At the r2SCAN meta-GGA level, C6Nb2Si3W (space group P3m1, trigonal) (+2% strain applied along the [1-100] axis) shows a ⟨ε⊥⟩ of -0.475 %. According to HSE06+D3, Zr2TiSn2Se10 (space group P3m1) (-0.8% uniaxial strain along [1-100]) has a ⟨ε⊥⟩ of 0.187 %. At the r2SCAN meta-GGA level, Hg3SSe2 (space group P3m1, trigonal) (-1% strain applied along the [0001] axis) shows a ⟨ε⊥⟩ of 0.320 %. At the r2SCAN meta-GGA level, ordered Hf0.5Ti0.5Ag5 (space group I4/mmm, tetragonal) (-0.5% strain applied along the [001] axis) shows a ⟨ε⊥⟩ of 0.222 %. According to HSE06 hybrid DFT, chalcopyrite silver indium selenide (space group I-42d, tetragonal) (+1.6% strain applied along the [001] axis) has a ⟨ε⊥⟩ of -0.672 %. According to r2SCAN meta-GGA, O4Sn2Ti (space group P42/mbc, tetragonal) (-1.5% strain applied along the [110] axis) has a ⟨ε⊥⟩ of 0.305 %. According to r2SCAN meta-GGA, C40 chromium disilicide (-1% strain applied along the [0001] axis) has a ⟨ε⊥⟩ of 0.223 %. At the r2SCAN+D3(BJ) level, AlBr6GaPb (space group R3, rhombohedral) (+0.5% strain applied along the [11-20] axis) shows a ⟨ε⊥⟩ of -0.141 %.